compound & system & functional & remark & result \\
\hline
one-third dissociated H$_2$S monolayer on zinc-blende ZnS(110) (one molecule per surface Zn, fragments SH and H) & band of the less bonded S-H stretch of hydrogen-bonded SH2 bonded to Zn (the lower in wavenumber of 2 such; one mode per cell) at the reacting site after the step S-H* + SiMe3(NMe2) → S-SiMe3* + HNMe2, 1.2 nm² cell & rev-vdW-DF2 & not checked against measurements; the product may have lower forms & infrared intensity I$_⊥$ (per cell, field perpendicular to the surface plane) 23 km/mol \\
SiO$_2$ (amorphous, surface OH: 4.1 nm⁻²) & band of the C-H stretch of CH bonded to two C and Hf (5 modes per cell) at the reacting site after the step O-H* + (O)2Hf(C5H5)(NMe2)* → (O)3Hf(C5H5)* + HNMe2 (earlier: HfCp(NMe2)3 binds at O-H and loses NMe2 as HNMe2, then the grafted group loses NMe2 as HNMe2 to another O-H), 1.5 nm² cell & DFT (PBEsol) & not checked against measurements; one small patch, and a learned potential made the glass; the product may have lower forms; rough, from few k-points & I$_{IR}$ per cell (in-plane, x + y) 8.0 km/mol \\
bare Ru(0001) & band of the C-H stretch of CH3 bonded to N (the higher in wavenumber of 2 such; 2 modes per cell) at the reacting site before the step NMe2* → MeN=CH2* + H* (earlier: NMe2 is adsorbed alone), 1.0 nm² cell & DFT (PBEsol) & not checked against measurements & infrared intensity I$_⊥$ (per cell, field perpendicular to the surface plane) 37 km/mol \\
La$_2$O$_3$(0001) (hexagonal, hydroxylated, 10.0 OH/nm²) & band of the O-H stretch of weakly hydrogen-bonded OH bonded to two La (one mode per cell) at the reacting site before the step O-H* + HfCl4 → O-HfCl3* + HCl, 1.2 nm² cell & r2SCAN+rVV10 & not checked against measurements; one of several forms of this termination & infrared intensity I$_⊥$ (per cell, field perpendicular to the surface plane) 0.1 km/mol \\
silicon (100)-(2×1) surface with one NH$_2$ group and one hydrogen atom per dimer and the groups lined up on one side of the row & band of the rock of CH3 bonded to N (mixed with the rock of CH3 bonded to C; the lower in wavenumber of 2 such; 6 modes per cell) at the reacting site after the step N-H* + Hf(NEtMe)4 → N-Hf(NEtMe)3* + HNEtMe, 1.2 nm² cell & r2SCAN+rVV10 & not checked against measurements; the product may have lower forms & infrared intensity I$_⊥$ (per cell, field perpendicular to the surface plane) 3.1 km/mol \\
bare beta-Si$_3$N$_4$ (0001) & band of the symmetric C-H stretch of CH3 bonded to Si (one mode per cell) at the reacting site after the step SiMe3(NMe2) → SiMe3* + NMe2*, 1.5 nm² cell & r2SCAN+rVV10 & not checked against measurements; the product may have lower forms & infrared intensity I$_⊥$ (per cell, field perpendicular to the surface plane) 3.2 km/mol \\
hydroxylated α-Al2O3(0001), with 15.3 bridging OH per nm² & band of the O-H stretch of weakly hydrogen-bonded OH bonded to two Al (the lower in wavenumber of 2 such; one mode per cell) at the reacting site before the step O-SiMe3* + TiCl4 → O-TiCl3* + SiMe3Cl (earlier: SiMe3(NMe2) binds at O-H and loses NMe2 as HNMe2), 1.4 nm² cell & rev-vdW-DF2 & not checked against measurements & infrared intensity I$_⊥$ (per cell, field perpendicular to the surface plane) 4.8 km/mol \\
Cu(111) (clean) & band of the C-C stretch of CH3 bonded to C (mixed with the rock of CH3 bonded to C; skeletal bend at S bonded to C and two Cu; one mode per cell) at the reacting site after the step EtSH → SEt* + H* (EtSH dissociates at a bond to H), 0.9 nm² cell & rev-vdW-DF2 & not checked against measurements; the product may have lower forms & infrared intensity I$_⊥$ (per cell, field perpendicular to the surface plane) 0.0 km/mol \\
InGaZnO$_4$ (amorphous, surface OH: 6.9 nm⁻²) & band of the O-H stretch of OH bonded to Ga (one mode per cell) at the reacting site before the step O-GaMe2* + H2O → O-GaMe(OH)* + CH4 (earlier: GaMe3 binds at O-H and loses Me as CH4), 1.2 nm² cell & r2SCAN+rVV10 & not checked against measurements; one small patch, and a learned potential made the glass & infrared intensity I$_⊥$ (per cell, field perpendicular to the surface plane) 6.8 km/mol \\
Ir(111) (clean) & band of the twist of CH2 bonded to C and Ir (mixed with the rock of CH3 bonded to C; one mode per cell) at the reacting site after the step ZnEt* → Zn* + Et* (earlier: ZnEt2 dissociates at its bond to Et), 1.0 nm² cell & DFT (PBEsol) & not checked against measurements; the product may have lower forms & infrared intensity I$_⊥$ (per cell, field perpendicular to the surface plane) 0.0 km/mol \\
Mo(110) (clean) & band of the symmetric stretch of H bonded to Mo and Si (mixed with the antisymmetric stretch of H bonded to Mo and Si; 2 modes per cell) at the reacting site before the step SiH3* → SiH2* + H* (earlier: SiH4 dissociates at its bond to H), 1.1 nm² cell & rev-vdW-DF2 & not checked against measurements & infrared intensity I$_⊥$ (per cell, field perpendicular to the surface plane) 21 km/mol \\
clean 2×1-reconstructed Si$_{0.75}$Ge$_{0.25}$(001) surface & band of the bend of SiH bonded to three Si (2 modes per cell) at the reacting site after the step PH3(g) → PH2* + H* (at the two atoms of one dimer (bare Si and bare Si)), 2.4 nm² cell & DFT (PBEsol) & not checked against measurements; the product may have lower forms & infrared intensity I$_⊥$ (per cell, field perpendicular to the surface plane) 0.0 km/mol \\